Computed values

Compound  Symmetry  Functional  net spin moment [μ_B/atom]
LiLuGeO4  Imma  r2SCAN meta-GGA  0.00